Computed values

With DD-PBE0 on HSE06 geometries, we obtain for a nearest-neighbor Nb(Sn)–Zn(Sn) pair in cassiterite (SnO₂) (charge 0, spin 1/2, about Cs symmetry, nucleus: Sn with 6 O at 2.00 to 2.17 Å, 2.17 Å from the atom with the most spin) (remark: the isotropic part lacks core polarization) an isotropic ¹¹⁹Sn hyperfine coupling constant A_iso of 116 MHz and an anisotropic ¹¹⁹Sn hyperfine coupling constant b (A∥ = a + 2b) of 6.15 MHz. Calculations on Al on Si's site next to a vacancy of Si in 4H-SiC in P63mc (on the hexagonal site of Si and the quasi-cubic site of Si, net spin 3 μB at charge -2 and 2 μB at charge -3) with DD-r2SCAN (remark: the spin is unsure; the pair isn't bound at some charges; such values missed their lab check) yield an emission linewidth at 0 K for hole capture by the -3 charge state of 0.39 eV. Calculations on Rh(Hf) in baddeleyite-type HfO₂ (charge +2, spin 3/2, about C1 symmetry, nucleus: O with 3 Hf at 2.05 to 2.12 Å, 5.18 Å from the atom with the most spin) with PBEsol on HSE06 geometries (remark: a lower, rearranged state exists) yield an isotropic ¹⁷O hyperfine constant A_iso of -2.31 MHz, an anisotropic ¹⁷O hyperfine coupling constant b (A∥ = a + 2b) of -5.16 MHz and a Voronoi atomic spin population ρ of 0.103 electrons. With r2SCAN-D4//ωB97X-D3(BJ), we obtain for the gas-phase dissociative electron attachment e⁻ + CrO2(OH)(OiPr) → CrO2(OH) + OiPr⁻ (remark: not checked against measurements; the double hybrid and the other functionals disagree) a thermochemical threshold E_th(0 K) of 1.79 eV.